Simulation summary

Compound & Symmetry & Case & experiment & Method & Result \\
\hline
MgGa2Se4 & I-42m & - & - & GGA-PBEsol & average electron effective mass 0.13 m_e \\
orthorhombic B$_{4}$HfZr & Immm, No. 71 & - & - & r²SCAN & D$_{calc}$ 8.589 g/cm³; average nearest-neighbour interatomic distance 2.056 angstrom; lattice parameter a 3.151 angstrom; unit-cell edge length b 5.460 angstrom; unit-cell parameter c 7.032 angstrom; mean bond length between the Zr site and its 12 nearest neighbours 2.531 angstrom \\
tetragonal AsPbTe$_{2}$Zr$_{2}$ & P$\bar{4}$m2, No. 115 & - & - & r2SCAN+rVV10+SOC & DOS within ~0.2 eV of E$_{F}$ 0.352 states/eV per atom \\
orthorhombic Mg$_{2}$PdPtSi$_{4}$Sr$_{2}$ & C222, No. 21 & (100) in-plane biaxial strain of +1.5% & - & GGA-PBEsol & calculated energy gap 0.0 eV \\
cubic CSiTi$_{3}$ & Pm$\bar{3}$m, No. 221 & - & - & HSE & bulk modulus B$_{0}$ 182 GPa \\
hexagonal C$_{2}$GeSi & P$\bar{6}$m2, No. 187 & +1% [11$\bar{2}$0] uniaxial strain & - & r2SCAN+D3(BJ) & unit-cell parameter c 6.988 angstrom; D$_{calc}$ 3.434 g/cm³; average nearest-neighbour interatomic distance 1.819 angstrom; smallest first-neighbour distance of silicon 1.818 angstrom; distance from silicon to the furthest atom in its first coordination sphere 1.826 angstrom; mean transverse strain ε$_{trans}$ -0.151 % \\
monoclinic AgMgScTe$_{3}$ & Cm, No. 8 & - & - & r²SCAN & lowest Γ-point phonon frequency excluding acoustic modes (imaginary reported as negative) 30.86 1/cm \\
tetragonal Ca$_{2}$Hf$_{2}$La$_{4}$NO & I4/mmm, No. 139 & - & - & TPSS & DOS within ~0.2 eV of E$_{F}$ 1.238 states/eV per atom \\
tetragonal HfO$_{2}$ & - & - & HfO2 (phase not stated): Poisson's ratio 0.2 & r²SCAN & elastic constant C$_{44}$ 20.86 GPa; Poisson's ratio (Voigt–Reuss–Hill average) 0.349 \\
cubic GaLi$_{3}$ & Fm$\bar{3}$m, No. 225 & - & - & HSE12s & calculated energy gap 0.0 eV \\
triclinic F$_{10}$HgIn$_{2}$Mg & P$\bar{1}$, No. 2 & - & - & r²SCAN & G$_{VRH}$ 16.34 GPa; modulus of elasticity (Hill average) 42.12 GPa; Poisson's ratio (Voigt–Reuss–Hill average) 0.289; polycrystalline longitudinal sound velocity 3.190 km s⁻¹; transverse acoustic velocity v$_{T}$ in polycrystalline form 1.738 km s⁻¹ \\
TiGeO4 & Cmmm & at 10 GPa & - & DFT-LDA & mean atomic volume 9 A^3/atom \\